1. LaCoZn (P31m), neutral missing La atom (v$_{\mathrm{La}}$), 27-atom simulation cell: DFT-HSE06 DOS within ~0.4 eV of E$_{F}$ 0.507 states/eV per atom
2. MgCo$_{4}$Ga$_{3}$ (R$\bar{3}$m), (11$\bar{2}$0) facet, film 4.0 angstroms in thickness: DFT-PBEsol WF 4.15 eV